DFT results

Q: What does rSCAN give for SeS (C2) (remark: doubtful: it includes the strain energy of another functional's geometry)?
A: The energy of mixing from Se and S in the P3121 structure is 32.19 meV/atom.